Simulation summary

tetragonal Pd4RhSc5 (P4/mmm), biaxial ε_∥ = -1%, (100) plane by DFT (PBEsol) → density of states within about 0.2 eV of the Fermi energy 0.629 states/eV per atom, avg. in-plane stress (+ = tension) -1.810 GPa
In2Sb2Se3Te3 (P2/m) by r²SCAN+D3(BJ) → density of states within about 0.2 eV of the Fermi energy 0.272 states/eV per atom
tetragonal Fe4PdCo2 (I4mm) by HSE06 hybrid DFT → density of states within about 0.2 eV of the Fermi energy 0.303 states/eV per atom, spin polarisation near the Fermi level -35.98 %, maximum local spin moment 3.302 μ_B
InBSb2 (P3m1) by SOGGA11 → density of states within about 0.2 eV of the Fermi energy 0.317 states/eV per atom
Y2GaAl4Si (Amm2), +1.5% biaxial strain in the (001) plane by DFT-LDA → density of states within about 0.2 eV of the Fermi energy 0.256 states/eV per atom
tetragonal IrSc2Mg (P4/mmm) by HSE06 hybrid DFT → density of states within about 0.2 eV of the Fermi energy 0.339 states/eV per atom, mean Fermi speed 6.918 10⁵ m/s
tetragonal Al3Co2 (I4/mmm) by TM → density of states within about 0.2 eV of the Fermi energy 0.272 states/eV per atom, spin polarisation near the Fermi level 63.10 %, maximum local spin moment 0.632 μ_B
hexagonal Co3Si (P63/mmc), +3% axial strain in the [0001] direction by WC → density of states within about 0.2 eV of the Fermi energy 1.152 states/eV per atom
Al2GaP2As (I4mm), +1% biaxial strain in the (110) plane by HSE03 → density of states within about 0.2 eV of the Fermi energy 0.349 states/eV per atom
LuNiIn2 (Cmcm), +2.4% biaxial strain in the (001) plane, other dimensions held by DFT (PBEsol) → density of states within about 0.2 eV of the Fermi energy 0.424 states/eV per atom, strain energy per atom 13.22 meV per atom, avg. in-plane stress (+ = tension) 4.433 GPa
V2MoGe6 (C222) by DFT (PBEsol) → density of states within about 0.2 eV of the Fermi energy 0.529 states/eV per atom, VRH shear modulus G 117.5 GPa, modulus of elasticity (Hill average) 283.1 GPa, Poisson's ratio (Hill) 0.205, isotropic aggregate V_P 6.254 km/s, transverse elastic wave velocity in the polycrystal 3.810 km/s
rhombohedral FeV3Nb2 (R-3m), biaxial ε_∥ = -0.8%, (0001) plane by SCAN+rVV10 → density of states within about 0.2 eV of the Fermi energy 0.859 states/eV per atom
orthorhombic AlPbZnZr (Pmmm), biaxial ε_∥ = -0.8%, (001) plane by GAM → density of states within about 0.2 eV of the Fermi energy 0.443 states/eV per atom, strain energy per atom 1.215 meV per atom, avg. in-plane stress (+ = tension) -1.157 GPa
tetragonal SnCd4Se5 (I4/mmm), +0.75% axial strain in the [110] direction by DFT (PBEsol) → density of states within about 0.2 eV of the Fermi energy 0.172 states/eV per atom, strain energy per atom 0.309 meV per atom, uniaxial stress (tension positive) 0.714 GPa
cubic PdHf3 (Pm-3n) by r2SCAN meta-GGA → density of states within about 0.2 eV of the Fermi energy 1.107 states/eV per atom
cubic AgPt4Eu (F-43m) by HSE06 hybrid DFT (remark: not the ground state; doubtful) → density of states within about 0.2 eV of the Fermi energy 0.492 states/eV per atom
tetragonal ZnPt6Sc (P4/mmm) by HSEsol → density of states within about 0.2 eV of the Fermi energy 0.559 states/eV per atom, VRH shear modulus G 98.54 GPa, modulus of elasticity (Hill average) 261.0 GPa, C11 340.2 GPa, C12 195.7 GPa, C13 205.4 GPa
Mg3La3Pt2Pd (P-62m) by HSEsol → density of states within about 0.2 eV of the Fermi energy 0.616 states/eV per atom
monoclinic NiHf2Si2 (C2/m), biaxial ε_∥ = -1.2%, (001) plane by HSE06 hybrid DFT → density of states within about 0.2 eV of the Fermi energy 0.379 states/eV per atom, strain energy per atom 4.340 meV per atom, avg. in-plane stress (+ = tension) -3.939 GPa
hexagonal AuTi4AsC2 (P-6m2), lattice parameters set to Ti4AuAsN2 values by DFT (PBEsol) → density of states within about 0.2 eV of the Fermi energy 0.698 states/eV per atom
orthorhombic silicon(II) sulfide (Cmc21), +2.25% axial strain in the [100] direction by PBEsol+D3(BJ) → density of states within about 0.2 eV of the Fermi energy 0.039 states/eV per atom
tetragonal Cu4W (I4/m), lattice parameters set to WNi4 values by r2SCAN meta-GGA → density of states within about 0.2 eV of the Fermi energy 0.817 states/eV per atom, C11 334.7 GPa, C12 224.6 GPa, C13 312.0 GPa, C33 295.8 GPa, C44 104.7 GPa
rhombohedral TiLaP2 (R-3m) by optB88-vdW → density of states within about 0.2 eV of the Fermi energy 0.575 states/eV per atom, mean Fermi speed 3.958 10⁵ m/s
cubic Mo5Ti3 (Im-3m), lattice parameters set to V3Mo5 values by TM → density of states within about 0.2 eV of the Fermi energy 1.205 states/eV per atom